Calculated properties

1. monoclinic HfO$_2$ [P2$_1$/c], titanium interstitial defect (Ti$_{i}$), charge -1, spin 1/2, about C1 symmetry, nucleus: Hf with 7 O at 2.10 to 2.30 Å and 1 Ti at 2.51 Å, 2.51 Å from the atom with the most spin: PBEsol on HSE06 geometries (remark: hardly checked against measurements for such a metal; the orbital term is left out, and may be large; the isotropic part lacks core polarization) A$_{iso}$(¹⁷⁷Hf) -3.72 MHz, axial hyperfine constant b of hafnium-177 with A∥ = a + 2b 3.12 MHz
2. alpha-quartz SiO$_2$ [P3$_2$21], germanium–fluorine complex (Ge$_{Si}$–F$_{i}$), charge 0, spin 1/2, about C1 symmetry, nucleus: Si with 4 O at 1.61 to 1.62 Å, 4.29 Å from the atom with the most spin: DD-PBE0 on HSE06 geometries (remark: HSE06, which gave the structure, may spread the hole too far; the isotropic part lacks core polarization) Si-29 contact hyperfine constant 0.92 MHz, ²⁹Si anisotropic hyperfine parameter b (with A∥ = a + 2b) -0.13 MHz
3. calcium- and titanium-codoped wurtzite AlN, with 8.33% and 8.33% of cation sites occupied, respectively, (0001) growth plane, -3% biaxial strain, disorder represented by a single quasi-random Al$_{40}$Ca$_4$Ti$_4$N$_{48}$ supercell: r2SCAN+rVV10 (remark: this method missed its lab check) in-plane optical dielectric constant (perpendicular to c) 4.68, high-frequency dielectric constant parallel to the c axis 5.00
4. amorphous Al2O3, reaction Al-O + H2 → Al-H + H-O of one molecule with one Al-O bond, at one 1.78 Å bond picked as typical, with the attacked Al bonded to 5 O, and the leaving O to 3 Al at angles of 129° and 136° to the bond: PBE0-D3(BJ) on r2SCAN+rVV10 geometries (remark: a learned potential made the glass; the attacked bond doesn't fully break) calculated Γ-point band gap of the product supercell 6.34 eV
5. B-doped wurtzite GaN with B on 4.17% of cation sites, cell and ions relaxed to zero stress, single Ga$_{46}$B$_2$N$_{48}$ SQS cell: PBEsol (remark: the same calculation in r2SCAN+rVV10 missed its lab check) in-plane optical dielectric constant (perpendicular to c) 5.83, high-frequency dielectric constant parallel to the c axis 6.02
6. F on O's site in amorphous In-Ga-Zn oxide (In:Ga:Zn = 2:1:3), at an O site originally bonded to Zn at 1.89 Å, In at 2.05 Å, In at 2.12 Å: HSE06 (relaxed in HSE06) (remark: a learned potential made the glass; not checked against measurements; one site in one model; includes a lasting rearrangement of the glass) trap depth E$_c$ − E$_t$ (-/+) -0.98 eV
7. amorphous oxide of In and Zn in the atomic ratio 1:2, O atom (bonded to 4 Zn at 1.91 to 2.13 Å), defect-free, melt-quenched sample 2: LAK on r2SCAN geometries (remark: such values missed their lab check; a learned potential made the glass) C_Q (e²qQ/h) of ¹⁷O 3.20 MHz
8. InGaZnO$_4$ quenched into the amorphous state at 270 K ps⁻¹, O atom (of a hydroxyl; neighbours Ga at 2.00 Å (which has 4 O), Zn at 2.04 Å (4 O), Zn at 2.10 Å (4 O); H at 0.983 Å; 0.98 Å from the defect) at interstitial H (charge +1; as a hydroxyl; nearest metals Ga at 2.4 Å, Zn at 2.4 Å, Zn at 2.6 Å, Zn at 2.9 Å and Zn at 3.2 Å): r2SCAN (remark: not checked against measurements; a learned potential made the glass; without the cell's charged background, about 0.2 eV higher per unit of positive charge; with the core hole its sign may differ) initial-state O 1s binding energy relative to the average for oxygen in the defect-free film 1.28 eV, defect-induced initial-state shift in the O 1s binding energy of the same atom 1.82 eV